hybrid DFT (HSE06) predicts that Mn at the C position in 3C-carborundum (remark: this method missed its lab check on levels) has a 300 K emission peak width (FWHM) for capture of a VBM hole by the +1 charge state of 0.51 eV.